Simulation summary

[TASK on r²SCAN geometries] anatase TiO2 (I41/amd) with Ta on 3.12% of the Ti sites (9.1×10²⁰ cm⁻³), periodic array of neutral dopants, at the undoped r2SCAN lattice, no spin-orbit coupling (remark: not checked against measurements): Fermi level position with respect to the conduction band edge (EF − Ec) = 0.304 eV
[TASK on r²SCAN geometries] In2O3 (Ia-3) with P on 3.12% of the In sites (9.5×10²⁰ cm⁻³), periodic array of neutral dopants, site beside 6 O, at the undoped r2SCAN lattice, site symmetry 2, no spin-orbit coupling (remark: not checked against measurements): Fermi level referenced to the CBM in the charged, jellium-compensated undoped cell with as many conduction electrons = 1.612 eV
[LAK on r²SCAN geometries] cubic SrTiO3 (Pm-3m) doped with F on 4.17% of the O sites (2.1×10²¹ cm⁻³), periodic dopants in the neutral charge state, lattice vectors of the r2SCAN-relaxed undoped host, spin-orbit effects omitted (remark: not checked against measurements; forms that distort the whole host were lower): rigid-band EF − E_CBM of the pure host at equal electron concentration = 0.214 eV, DOS(EF) of the pristine host under equivalent rigid-band electron doping = 1.7e+22 per eV per cm³
[TASK on r²SCAN geometries] α-Ga2O3 (R-3c) with Hf on 6.25% of the Ga sites (2.6×10²¹ cm⁻³), periodic array of neutral dopants, at the undoped r2SCAN lattice, no spin-orbit coupling (remark: not checked against measurements): rigid-band EF − E_CBM of the pure host at equal electron concentration = 1.726 eV, DOS(EF) of the pristine host under equivalent rigid-band electron doping = 3.1e+21 per eV per cm³
[LAK on r²SCAN geometries] Re-substituted InGaZnO4 (R3m, 11.1% of the Zn sublattice, 1.4×10²¹ cm⁻³), layer-segregated Ga–Zn crystal, periodic neutral dopants, host r2SCAN lattice, Wyckoff site symmetry 1, SOC off (remark: not checked against measurements; another form is close in energy, and other methods may prefer it): Fermi level position with respect to the conduction band edge (EF − Ec) = 1.160 eV
[TASK on r²SCAN geometries] heavily doped ZnTe (F-43m) with 1.56% substitution of Te by Cl ([Cl] = 2.8×10²⁰ cm⁻³), ordered neutral dopants, r2SCAN+rVV10 lattice parameters of the pristine host, spin-orbit coupling neglected (remark: not checked against measurements; the sampled k-points may miss some valleys): Fermi level referenced to the CBM in the charged, jellium-compensated undoped cell with as many conduction electrons = 0.389 eV
[LAK on r²SCAN geometries] P42/mnm phase of SnO2 in which iodine substitutes for 1.04% of the oxygen atoms (5.7×10²⁰ dopants per cm³), neutral dopants repeated periodically, r2SCAN lattice constants of the undoped host, site symmetry m (Cs), SOC neglected (remark: not checked against measurements; another form is close in energy, and other methods may prefer it): rigid-band EF − E_CBM of the pure host at equal electron concentration = 0.861 eV, DOS(EF) of the pristine host under equivalent rigid-band electron doping = 1.2e+21 per eV per cm³
[HSE06 on r²SCAN geometries] Zn2SnO4 (P4122) with Ce on 12.5% of the Zn sites (3.1×10²¹ cm⁻³), periodic array of neutral dopants, site beside 4 O, at the undoped r2SCAN lattice, no spin-orbit coupling (remark: not checked against measurements): Fermi level referenced to the CBM in the charged, jellium-compensated undoped cell with as many conduction electrons = 2.056 eV
[r²SCAN] GaP:Te (F-43m, [Te] = 1.5×10²¹ cm⁻³, 6.25% of the P sublattice), periodic dopants in the neutral charge state, lattice vectors of the r2SCAN-relaxed undoped host, spin-orbit effects omitted (remark: not checked against measurements; the sampled k-points may miss some valleys): Fermi level position with respect to the conduction band edge (EF − Ec) = 0.374 eV
[TASK on r²SCAN geometries] cubic BN (F-43m) doped with Ge on 6.25% of the B sites (5.3×10²¹ cm⁻³), periodic dopants in the neutral charge state, lattice vectors of the r2SCAN-relaxed undoped host, spin-orbit effects omitted (remark: not checked against measurements; the Fermi level is uncertain): Fermi level position with respect to the conduction band edge (EF − Ec) = 1.218 eV
[LAK on r²SCAN geometries] InAlP2 (space group P-4m2) with 12.5% of the In atoms replaced by Si (1.4×10²¹ cm⁻³), periodically doped ordered alloy, neutral impurities, r2SCAN cell parameters from before doping, excluding SOC (remark: not checked against measurements; the sampled k-points may miss some valleys): Fermi level referenced to the CBM in the charged, jellium-compensated undoped cell with as many conduction electrons = 0.355 eV
[TASK on r²SCAN geometries] cubic ZnS (F-43m) with a 3.12% Cl fraction on the S sublattice (8.0×10²⁰ cm⁻³), periodic dopants in the neutral charge state, lattice vectors of the r2SCAN-relaxed undoped host, spin-orbit effects omitted (remark: not checked against measurements; the sampled k-points may miss some valleys): Fermi level referenced to the CBM in the charged, jellium-compensated undoped cell with as many conduction electrons = 0.868 eV